According to DFT (r2SCAN), trigonal Cd$_3$SeTe$_2$ [P-3m1, #164] has a density of states within about 0.2 eV of the Fermi energy of 0.306 states/eV per atom. At the HISS level, hexagonal Cu$_6$InSn [P-6m2, #187] shows a density of states within about 0.2 eV of the Fermi energy of 0.227 states/eV per atom. According to rMS-RPBEl, tetragonal YIr$_2$P$_2$ [P4/nmm, #129] has a density of states within about 0.2 eV of the Fermi energy of 0.355 states/eV per atom. At the OFR2 level, cubic ScNi$_4$Li [F-43m, #216] shows a density of states within about 0.2 eV of the Fermi energy of 0.895 states/eV per atom. According to hybrid DFT (HSE06), RhCoInAl [F-43m] has a density of states within about 0.2 eV of the Fermi energy of 0.261 states/eV per atom and a mean magnitude of the group velocity on the Fermi surface of 5.529 10⁵ m/s. At the BLYP level, cubic Ba$_2$SrRhSe$_6$ [Fm-3m, #225] shows a density of states within about 0.2 eV of the Fermi energy of 1.453 states/eV per atom and a largest local magnetic moment (spin contribution) of 0.000 μ_B. At the hybrid DFT (HSE06) level, orthorhombic Ni$_2$AgCu$_5$ [Pmm2, #25] shows a density of states within about 0.2 eV of the Fermi energy of 0.310 states/eV per atom. At the r2SCAN+SOC level, tetragonal Sc$_5$Ag$_4$Al [P4/mmm, #123] (+1.5% biaxial strain in the (100) plane) shows a density of states within about 0.2 eV of the Fermi energy of 0.649 states/eV per atom. According to hybrid DFT (HSE06), Ti$_5$Al$_2$C$_3$ MAX phase (+2% biaxial strain in the (11-20) plane) has a density of states within about 0.2 eV of the Fermi energy of 0.238 states/eV per atom. According to DFT (r2SCAN), Ag2InBi3 [Amm2] has a density of states within about 0.2 eV of the Fermi energy of 0.392 states/eV per atom. At the DFT (r2SCAN) level, orthorhombic AuCu$_4$Mg$_3$Zn [Fmm2, #42] (remark: doubtful: the k-mesh, or the interpolation on it, may be too coarse) shows a density of states within about 0.2 eV of the Fermi energy of 0.281 states/eV per atom. At the DFT (r2SCAN) level, tetragonal FeCu$_7$ [I4/mmm, #139] shows a density of states within about 0.2 eV of the Fermi energy of 0.359 states/eV per atom, a spin polarization near E$_F$ of -30.82 % and a largest local magnetic moment (spin contribution) of 3.226 μ_B. According to rSCAN, tetragonal Hf$_2$AuAl [I4/mmm, #139] has a density of states within about 0.2 eV of the Fermi energy of 0.814 states/eV per atom and a mean magnitude of the group velocity on the Fermi surface of 4.416 10⁵ m/s. According to AM05, monoclinic Ba$_3$Al$_2$In$_4$ [C2/m, #12] (on the lattice of Sr3Al2In4) has a density of states within about 0.2 eV of the Fermi energy of 0.478 states/eV per atom. According to DFT (r2SCAN), monoclinic Nb$_3$W$_7$ [C2/m, #12] has a density of states within about 0.2 eV of the Fermi energy of 0.417 states/eV per atom. According to optB88-vdW, orthorhombic TaNbMo$_2$ [Pmmm, #47] (-3% biaxial strain in the (010) plane) has a density of states within about 0.2 eV of the Fermi energy of 0.653 states/eV per atom and a mean magnitude of the group velocity on the Fermi surface of 7.028 10⁵ m/s. At the DFT-LDA level, trigonal Sn$_2$SSe$_3$ [P3m1, #156] shows a density of states within about 0.2 eV of the Fermi energy of 0.414 states/eV per atom. According to hybrid DFT (HSE06), cubic IrPd$_3$ [Pm-3m, #221] (on the lattice of IrRh3) (remark: doubtful) has a density of states within about 0.2 eV of the Fermi energy of 0.668 states/eV per atom and a mean magnitude of the group velocity on the Fermi surface of 5.857 10⁵ m/s. At the AM05 level, orthorhombic Ti$_2$MoN$_3$ [Immm, #71] (at 6 GPa) shows a density of states within about 0.2 eV of the Fermi energy of 0.440 states/eV per atom. At the hybrid DFT (HSE06) level, UCu5 [F-43m] shows a density of states within about 0.2 eV of the Fermi energy of 0.951 states/eV per atom. According to r2SCAN-L, orthorhombic Zr$_3$Se [Cmcm, #63] has a density of states within about 0.2 eV of the Fermi energy of 0.596 states/eV per atom. According to r2SCAN+rVV10, PdPtCu2O4 [P2/m] has a density of states within about 0.2 eV of the Fermi energy of 0.737 states/eV per atom. According to DFT (PBEsol), orthorhombic Nb$_3$W [Immm, #71] has a density of states within about 0.2 eV of the Fermi energy of 1.032 states/eV per atom, a mean magnitude of the group velocity on the Fermi surface of 4.906 10⁵ m/s, a Voigt–Reuss–Hill shear modulus of 45.83 GPa, a VRH-averaged elastic modulus E of 128.2 GPa, a Hill-averaged Poisson ratio of 0.399 and a longitudinal acoustic velocity (polycrystalline average) of 4.900 km s⁻¹. At the MS-PBEl level, tetragonal Co$_4$Ni$_3$Ga [I4/mmm, #139] shows a density of states within about 0.2 eV of the Fermi energy of 0.681 states/eV per atom, a spin polarization near E$_F$ of -47.13 % and a largest local magnetic moment (spin contribution) of 1.789 μ_B.